DFT results

## NaSrPb3B3N6 in R-3m
r²SCAN results
remark: doubtful: the cell and its end members may not have kept one structure
ΔE_mix vs. Im-3m NaSr4B3N6 and Im-3m NaPb4B3N6: -6.560 meV/atom

## rhombohedral B3N6NaPbSr3 in R-3m
r²SCAN results
remark: doubtful: the cell and its end members may not have kept one structure
ΔE_mix vs. Im-3m NaSr4B3N6 and Im-3m NaPb4B3N6: -8.969 meV/atom